{"compound": "AlN (aluminum nitride)", "system": "C–Ge defect pair (C_N–Ge_Al), charge +1, spin 1/2, about Cs symmetry, nucleus: N with 4 Al at 1.86 to 1.91 Å, 3.15 Å from the atom with the most spin, mean of 2 alike", "method": "DFT-HSE06", "¹⁴N A-tensor eigenvalue of smallest magnitude [MHz]": 0.48, "¹⁴N HFC principal value Aii (second largest in magnitude) [MHz]": 0.52, "principal ¹⁴N hyperfine coupling constant of largest magnitude [MHz]": 5.21, "core spin-polarisation contribution to the ¹⁴N Fermi contact term [MHz]": -1.43}
{"compound": "wurtzite GaN", "space_group": "P63mc", "system": "Ge on Ga's site next to a vacancy of N, charge +1, spin 1/2, about C3v symmetry, nucleus: N with 1 Ge at 1.92 Å and 3 Ga at 1.97 Å, 1.92 Å from the atom with the most spin, mean of 3 alike", "method": "DFT-HSE06", "¹⁴N A-tensor eigenvalue of smallest magnitude [MHz]": 20.3, "¹⁴N HFC principal value Aii (second largest in magnitude) [MHz]": 20.4, "principal ¹⁴N hyperfine coupling constant of largest magnitude [MHz]": 30.3, "core spin-polarisation contribution to the ¹⁴N Fermi contact term [MHz]": -2.90}
{"compound": "h-BN", "space_group": "P63/mmc", "system": "Mg on B's site next to Mg on B's site, at the measured lattice, charge -1, spin 1/2, about C1 symmetry, nucleus: N with 3 B at 1.42 to 1.47 Å, 2.45 Å from the atom with the most spin", "method": "DFT-HSE06", "remark": "this charge is never the stable one", "¹⁴N A-tensor eigenvalue of smallest magnitude [MHz]": 7.25, "¹⁴N HFC principal value Aii (second largest in magnitude) [MHz]": 7.43, "principal ¹⁴N hyperfine coupling constant of largest magnitude [MHz]": 13.5, "core spin-polarisation contribution to the ¹⁴N Fermi contact term [MHz]": -1.63}